Simulation summary

transition-state theory on optB88-vdW//r²SCAN+rVV10 (no better than guessing on published processes) gives the initial uptake of tricarbonyl(trimethylenemethane)ruthenium after the inhibitor ethanol (100 Pa; a layer with a one-molecule gap in each cell wherever it stays) on pristine Co(0001) compared to a-SiO2 with a surface OH density of 4.1 per nm² (precursor at 10 Pa) (remark: r2SCAN+rVV10 missed its lab check on sticking probabilities; first steps on ideal surfaces, not a film's selectivity; one patch of a glass that a learned potential made; the limits are for a further step that takes 1 s or no time; the reference surface relaxed to a lower form; the slab has a lower form; this approach missed its lab check on selectivity; uptake on Co(0001) is rough) a lower limit of log10 of the uptake rate on Co(0001) over that on SiO2 (250 °C) of -5.0, a lower limit of log10 of the uptake rate on Co(0001) over that on SiO2 (350 °C) of -4.2, a upper limit of log10 of the uptake rate on Co(0001) over that on SiO2 (250 °C) of -2.8 and a upper limit of log10 of the uptake rate on Co(0001) over that on SiO2 (350 °C) of -0.3.
LAK on r²SCAN geometries gives an In atom (bonded to 6 O at 2.08 to 2.32 Å) in amorphous indium-zinc oxide (5:1 In:Zn) (defect-free, quenched sample 2) (remark: such values missed their lab check, which had only other elements; a learned potential made the glass) a quadrupole coupling C_Q of ¹¹⁵In of -209 MHz.